Computed values

Calculations on a Si atom (bonded to 4 O at 1.59 to 1.71 Å; 2.1 Å from the defect's centre; 1.6 Å into the amorphous SiO2 from the interface) at an O vacancy (charge +2; 0.3 Å into the amorphous HfO2 from the interface) in a stack of amorphous HfO2 on amorphous SiO2 with PBEsol ΔSCF on HSE06 geometries (remark: atoms' shifts narrowly missed their lab check; one small model of the interface; includes a wider rearrangement of the stack; atoms move off their sites; the frozen core made Si's shifts 12% too large in test molecules) yield a Si 2p core-electron binding energy shift (ΔCEBE), zeroed at the interior average of the amorphous SiO<sub>2</sub> film without the defect of 1.40 eV, an initial-state contribution to the Si 2p core-level shift relative to the mean line position inside defect-free amorphous SiO<sub>2</sub> of 1.58 eV and a core-hole screening part of the silicon 2p XPS peak shift from the mean position inside the defect-free amorphous SiO<sub>2</sub> layer of -0.18 eV.